Computed values

- skippenite (Bi2Se2Te) in R-3m, +3.6% uniaxial strain along [0001], other dimensions held: rev-vdW-DF2 mean electron effective mass 0.12 m_e
- Sr2GeTe4 in P2_1/m: DFT (PBEsol) formation energy -0.92 eV/atom
- Cu4CdAl in C2/m: DFT (PBEsol) (remark: without LO-TO splitting) highest zone-center phonon frequency 297 cm-1
- TaVCo6 in Pmm2: DFT (PBEsol) lowest optical phonon at the zone centre (negative if imaginary) 127.6 cm⁻¹
- Sr2IrPt3In4 in P-4m2: HSE06 hybrid DFT formation energy -0.68 eV/atom
- CrPt4Au3 in I4/mmm: MACE-MPA-0 (machine-learned potential) bulk modulus 180 GPa
- B2 W0.5Mo0.5, +2% biaxial strain in the (001) plane: EAM (force field) (remark: without LO-TO splitting) highest zone-center phonon frequency 188 cm-1
- Ba2CoAuN2 in Pmmm: r2SCAN meta-GGA (remark: doubtful) formation energy -0.49 eV/atom